DFT results

According to r2SCAN on HSE06 geometries, Al on the In site next to Zn on the In site (Al_In–Zn_In) in c-In2O3 (charge 0, spin 1/2, on the In site with 6 O at a mean 2.18 Å and the In site with 6 O at a mean 2.19 Å, about C1 symmetry, nucleus: In with 6 O at 2.13 to 2.27 Å, 4.89 Å from the atom with the most spin) (remark: a lower, rearranged state exists; the isotropic part lacks core polarization) has a Fermi contact hyperfine parameter a of ¹¹⁵In of -32.7 MHz and a ¹¹⁵In dipolar hyperfine coupling T (A∥ = A_iso + 2T) of 1.23 MHz.